Calculations on the point defect Ni_Al in alpha-aluminium oxide (charge -2, spin 1/2, about C1 symmetry, nucleus: Ni with 4 O at 1.97 to 2.24 Å, part of the defect and with the most spin) with HSE (remark: transition-metal guests' couplings missed their lab check; the orbital term is left out, and may be large) yield a ⁶¹Ni anisotropic hyperfine interaction constant b (A_∥ = a + 2b) of -87.7 MHz.